First-principles data

With SCC-DFTB (tight binding), we obtain for 2H-Ag (-0.5% uniaxial strain along [0001]) (remark: without LO-TO splitting) a highest zone-center phonon frequency of 105 cm⁻¹. Calculations on anhydrite (CaSO$_{4}$) with DFT-r2SCAN yield a mean electron effective mass of 0.52 electron masses. With DFT-PBE, we obtain for AlB$_{2}$N$_{3}$ (Imm2) (+0.75% shear strain between [010] and [001]) a lowest optical phonon at the zone centre (negative if imaginary) of 352.9 cm⁻¹, a mean electronic relative permittivity of 4.780 and a long-wavelength refractive index (mean over directions) of 2.186. With DFT-PBEsol, we obtain for CoAl (Cm) (+1% biaxial strain in the (010) plane) a volume of 12 Å³ per atom.